{"formula": "ordered Al0.5Ga1.5NAs", "sg": "Fmm2, orthorhombic", "xc": "WC", "remark": "doubtful: it includes the strain energy of another functional's geometry", "mixing energy relative to Ga2NAs and Al2NAs in the P-4m2 structure [meV per atom]": -4.311}